With r²SCAN, we obtain for Ca4PtAu2 (space group #166) a bare plasma frequency ω_pl of 3.35 eV, a v_F,rms of 4.43 ×10⁵ m/s, a ρ_0λ product of 22.3 ×10⁻¹⁶ Ω m², a ħω_p,min of 3.34 eV, a maximum Drude plasma frequency of 3.35 eV and a ρλ product along the best axis of 20.9 ×10⁻¹⁶ Ω m².

Calculations on Hf2GeAs (space group #166) with r²SCAN yield a bare plasma frequency ω_pl of 5.32 eV, a v_F,rms of 7.47 ×10⁵ m/s, a ρ_0λ product of 13.6 ×10⁻¹⁶ Ω m², a ħω_p,min of 5.25 eV, a maximum Drude plasma frequency of 5.35 eV and a ρλ product along the best axis of 13.5 ×10⁻¹⁶ Ω m².

Calculations on Ba3Ag3Au (space group C2/m) with r²SCAN yield a bare plasma frequency ω_pl of 2.64 eV, a v_F,rms of 3.64 ×10⁵ m/s, a ρ_0λ product of 28.1 ×10⁻¹⁶ Ω m², a ħω_p,min of 2.33 eV, a maximum Drude plasma frequency of 3.00 eV and a ρλ product along the best axis of 23.9 ×10⁻¹⁶ Ω m².

With r²SCAN, we obtain for Ni8Pd (space group I4/mmm) a bare plasma frequency ω_pl of 6.56 eV, a v_F,rms of 3.96 ×10⁵ m/s, a ρ_0λ product of 6.15 ×10⁻¹⁶ Ω m², a ħω_p,min of 6.31 eV, a maximum Drude plasma frequency of 6.68 eV and a ρλ product along the best axis of 6.04 ×10⁻¹⁶ Ω m².

With r²SCAN, we obtain for Ta5GaGe2 (space group #140) a bare plasma frequency ω_pl of 2.46 eV, a v_F,rms of 4.87 ×10⁵ m/s, a ρ_0λ product of 41.1 ×10⁻¹⁶ Ω m², a ħω_p,min of 2.41 eV, a maximum Drude plasma frequency of 2.55 eV and a ρλ product along the best axis of 39.7 ×10⁻¹⁶ Ω m².

Calculations on Fe13Zn3 (space group Amm2) with r²SCAN yield a bare plasma frequency ω_pl of 5.24 eV, a v_F,rms of 4.44 ×10⁵ m/s, a ρ_0λ product of 11.9 ×10⁻¹⁶ Ω m², a ħω_p,min of 5.05 eV, a maximum Drude plasma frequency of 5.44 eV and a ρλ product along the best axis of 10.2 ×10⁻¹⁶ Ω m².

With r²SCAN, we obtain for Li6Sb2S7 (space group #12) a bare plasma frequency ω_pl of 1.44 eV, a v_F,rms of 5.12 ×10⁵ m/s, a ρ_0λ product of 124 ×10⁻¹⁶ Ω m², a ħω_p,min of 0.80 eV, a maximum Drude plasma frequency of 2.16 eV and a ρλ product along the best axis of 57.2 ×10⁻¹⁶ Ω m².

Calculations on Ag5Zn3 (space group #123) with r²SCAN yield a bare plasma frequency ω_pl of 8.78 eV, a v_F,rms of 13.4 ×10⁵ m/s, a ρ_0λ product of 8.85 ×10⁻¹⁶ Ω m², a ħω_p,min of 8.67 eV, a maximum Drude plasma frequency of 8.83 eV and a ρλ product along the best axis of 8.35 ×10⁻¹⁶ Ω m².

With r²SCAN, we obtain for ScTiIrGa (space group #99) a bare plasma frequency ω_pl of 3.47 eV, a v_F,rms of 3.30 ×10⁵ m/s, a ρ_0λ product of 14.6 ×10⁻¹⁶ Ω m², a ħω_p,min of 3.32 eV, a maximum Drude plasma frequency of 3.54 eV and a ρλ product along the best axis of 14.3 ×10⁻¹⁶ Ω m².

With r²SCAN, we obtain for Ag2Ga8Al (space group #12) a bare plasma frequency ω_pl of 5.32 eV, a v_F,rms of 8.49 ×10⁵ m/s, a ρ_0λ product of 15.7 ×10⁻¹⁶ Ω m², a ħω_p,min of 4.68 eV, a maximum Drude plasma frequency of 6.19 eV and a ρλ product along the best axis of 11.8 ×10⁻¹⁶ Ω m².

With r²SCAN, we obtain for Ir4Zn5 (space group #139) a bare plasma frequency ω_pl of 5.14 eV, a v_F,rms of 5.15 ×10⁵ m/s, a ρ_0λ product of 10.3 ×10⁻¹⁶ Ω m², a ħω_p,min of 4.98 eV, a maximum Drude plasma frequency of 5.44 eV and a ρλ product along the best axis of 9.62 ×10⁻¹⁶ Ω m².

Calculations on SrLa2GaN (space group #123) with r2SCAN+rVV10 yield a bare plasma frequency ω_pl of 2.32 eV, a v_F,rms of 3.20 ×10⁵ m/s, a ρ_0λ product of 31.0 ×10⁻¹⁶ Ω m², a ħω_p,min of 2.31 eV, a maximum Drude plasma frequency of 2.33 eV and a ρλ product along the best axis of 30.8 ×10⁻¹⁶ Ω m².

Calculations on MnFe4Si3 (space group #38) with r²SCAN yield a bare plasma frequency ω_pl of 3.36 eV, a v_F,rms of 2.91 ×10⁵ m/s, a ρ_0λ product of 15.9 ×10⁻¹⁶ Ω m², a ħω_p,min of 2.77 eV, a maximum Drude plasma frequency of 4.21 eV and a ρλ product along the best axis of 9.34 ×10⁻¹⁶ Ω m².

Calculations on Y2Pt2In (space group #65) with r²SCAN yield a bare plasma frequency ω_pl of 4.19 eV, a v_F,rms of 5.64 ×10⁵ m/s, a ρ_0λ product of 17.0 ×10⁻¹⁶ Ω m², a ħω_p,min of 3.22 eV, a maximum Drude plasma frequency of 5.02 eV and a ρλ product along the best axis of 12.5 ×10⁻¹⁶ Ω m².

With r²SCAN, we obtain for V3Mn2Fe (space group #123) a bare plasma frequency ω_pl of 4.47 eV, a v_F,rms of 4.38 ×10⁵ m/s, a ρ_0λ product of 12.7 ×10⁻¹⁶ Ω m², a ħω_p,min of 4.43 eV, a maximum Drude plasma frequency of 4.56 eV and a ρλ product along the best axis of 12.5 ×10⁻¹⁶ Ω m².

With r²SCAN, we obtain for NbCrFe (space group #38) a bare plasma frequency ω_pl of 2.20 eV, a v_F,rms of 1.80 ×10⁵ m/s, a ρ_0λ product of 20.1 ×10⁻¹⁶ Ω m², a ħω_p,min of 1.92 eV, a maximum Drude plasma frequency of 2.39 eV and a ρλ product along the best axis of 17.9 ×10⁻¹⁶ Ω m².